First-principles data

Task: estimate the PET-OMat-S (machine-learned potential) result for C2 Hf1 Mo3 N2 (space group C2/m, no. 12).
Answer: shear modulus (Hill average) 159.0 GPa, Young's modulus (Hill average) 401.3 GPa, Poisson's ratio (Hill average) 0.262, longitudinal speed of sound in a polycrystal 7.069 km/s, transverse speed of sound in a polycrystal 4.014 km/s and elastic Debye temperature 599.2 K

Q: What does DFT (LDA) give for V5In4 (space group I4/mmm) (remark: doubtful: it includes the strain energy of another functional's geometry)?
A: The energy of formation is 0.25 eV/atom.

Q: What does DFT-HSE06 give for Hf2ZrTiN4 (space group Pmmm)?
A: The volume is 11.1 Å³/atom.

Q: What does AM05 give for intermetallic LaRuPb (space group P4/nmm, no. 129)?
A: The energy of formation is -0.26 eV/atom.

Task: estimate the rev-vdW-DF2 result for bismuth selenide (BiSe$_{2}$) (space group C2/m, no. 12) (-3.6% uniaxial strain along [010], other dimensions held).
Answer: hole mass (harmonic mean over directions) 0.219 m_e, energy relative to the unstrained cell 8.175 meV/atom and uniaxial stress, positive in tension -2.672 GPa

Q: What does DFT-HSE06 give for Cu1 Se1 Te1 Ti6 (space group P$\bar{6}$, no. 174)?
A: The calculated band gap is 0.00 eV.

Task: estimate the DFT-HSE06 result for C4 Mo1 Si1 Ti2 (space group P3m1, no. 156).
Answer: calculated band gap 0.00 eV

Task: estimate the DFT-HSE06 result for zirconium niobium chromium nitride (ZrNb$_{3}$CrN$_{5}$) (space group Imm2, no. 44).
Answer: largest spin moment on one atom 2.788 μB

Task: estimate the DFT-r2SCAN result for Pd2Zn3 (space group P-3m1) (+1% biaxial strain in the (0001) plane).
Answer: density of states within about 0.2 eV of the Fermi level 0.348 states/eV per atom, energy relative to the unstrained cell 1.688 meV/atom and mean in-plane stress, positive in tension 1.873 GPa

Task: estimate the optB88-vdW result for 2H-TaS$_{2}$ (+2.4% uniaxial strain along [1-100]).
Answer: density of states within about 0.2 eV of the Fermi level 0.832 states/eV per atom, energy relative to the unstrained cell 6.250 meV/atom and uniaxial stress, positive in tension 4.129 GPa

Q: What does DFT-r2SCAN give for intermetallic VCu (space group P4/mmm, no. 123)?
A: The elastic constant C13 is 168.5 GPa, the elastic constant C33 is 237.3 GPa, the elastic constant C44 is 121.4 GPa, the Poisson's ratio (Hill average) is 0.359, the longitudinal speed of sound in a polycrystal is 5.756 km/s and the transverse speed of sound in a polycrystal is 2.695 km/s.

Q: What does DFT (LDA) give for tin magnesium sulfide (Sn$_{3}$MgS$_{4}$) (space group Pm$\bar{3}$m, no. 221)?
A: The energy of formation is -0.67 eV/atom.

Q: What does mTASK give for Cs2YbBrCl3 (space group Cmme) (remark: doubtful)?
A: The hole mass (harmonic mean over directions) is 1.570 m_e.

Task: estimate the LAK result for Bi2 Ga1 Ge1 (space group Fm$\bar{3}$m, no. 225).
Answer: volume 27.8 Å³/atom

Task: estimate the HSE06+D3(BJ) result for Hf1 S2 Te2 W1 (space group P$\bar{3}$m1, no. 164).
Answer: density of states within about 0.4 eV of the Fermi level 0.377 states/eV per atom

Task: estimate the r2SCAN+D3(BJ) result for C2ZnN2Se2 (space group P21/c).
Answer: hole mass (harmonic mean over directions) 1.604 m_e